PBE+D3(BJ) run on MoSSe (space group P-3m1) finished: V/N = 18.5 Å³/atom
DFT (PBE) run on Sn₃Ni₃Ti₂Hf (space group #44), -0.8% uniaxial strain along [001] finished: cell length a = 4.257 Å, b-axis length = 12.76 Å, lattice parameter c = 5.965 Å, ρ_calc = 8.262 g/cc, average nearest-neighbour interatomic distance = 2.567 Å, distance from nickel to the closest atom in its first coordination shell = 2.550 Å
GW (G0W0@PBE) run on zinc-blende SiGe (space group #216), -2% uniaxial strain along [111] finished: theoretical minimum direct band gap = 2.368 eV
SevenNet-l3i5 (machine-learned potential) run on Sn₂AlLiO₆ (space group #146), +2.4% biaxial strain in the (0001) plane finished: strain energy per atom = 12.51 meV/atom, mean in-plane stress σ∥ (positive = tensile) = 7.442 GPa
WC run on rhombohedral nickel trifluoride (space group #167) finished: theoretical band gap = 0.00 eV
r2SCAN+D3(BJ)-ATM run on Sn₃ZrS₈ (space group #166), +0.8% uniaxial strain along [0001] finished: V/N = 23.5 Å³/atom
PET-OMAD-S+D3(BJ) (machine-learned potential) run on NaLaTi₂O₆ (sodium lanthanum titanate) (space group #123), at 9 GPa finished: V/N = 10.9 Å³/atom
r2SCAN meta-GGA run on BaPCl (space group #9) finished: theoretical band gap = 1.06 eV
PBEsol+D3(BJ) run on PbCaH4 (space group Pmn21) (remark: doubtful: it includes the strain energy of another functional's geometry) finished: formation energy per atom = -0.12 eV atom⁻¹
DFT (PBEsol) run on Al₄Co₂RhRu (space group #25) finished: d_max from Co to its first coordination shell = 2.927 Å
GFN1-xTB (tight binding) run on w-indium(III) nitride, +1.2% shear strain between [0001] and [1-100] finished: strain energy per atom = 0.179 meV/atom, shear stress σs = 0.276 GPa
SevenNet-0 (machine-learned potential) run on WNb₂CN₂ (space group #156) finished: elastic modulus C44 = 104.8 GPa, Poisson's ratio (Hill) = 0.305, polycrystalline longitudinal sound velocity = 6.480 km/s, aggregate shear-wave velocity VS = 3.429 km/s, θD from elastic constants = 511.3 K
DFT (PBEsol) run on InAl₃La₂ (space group #25), +2% biaxial strain in the (001) plane finished: d_max from In to its first coordination shell = 2.773 Å, strain perpendicular to the (001) plane = -0.954 %
r2SCAN meta-GGA run on NiRb₃F₅ (space group #127) finished: maximum local spin moment = 1.720 μB
DFT (PBE) run on rock-salt terbium mononitride finished: cell length a = 4.909 Å, ρ_calc = 9.712 g/cc, average nearest-neighbour interatomic distance = 2.454 Å [measured: a = 4.933 Å (NaCl type), density = 9.57 g/cm³ (cubic, theoretical density)]
PBEsol+D3(BJ) run on Mg₂SSe (space group #166), -2.4% biaxial strain in the (11-20) plane finished: hole effective mass (harmonic mean over directions) = 0.394 m₀, strain energy per atom = 10.82 meV/atom, mean in-plane stress σ∥ (positive = tensile) = -4.196 GPa